compound & space group & method & remark & enthalpy of mixing ΔH$_{mix}$ from the P4/mmm end members TaAu and TaAg [meV per atom] \\
\hline
Au$_2$AgTa$_3$ & C2/m & RPA@r2SCAN & doubtful: it includes the strain energy of another functional's geometry & -23.10 \\